{"compound": "tetragonal Al2Se2Te", "space_group": "No. 109", "system": "at 2 GPa", "method": "PBEsol", "remark": "without LO-TO splitting", "highest Γ-point phonon frequency [cm-1]": 439}
{"compound": "monoclinic NaSbS", "space_group": "No. 11", "method": "HSE12s", "calculated band gap [eV]": 0.16}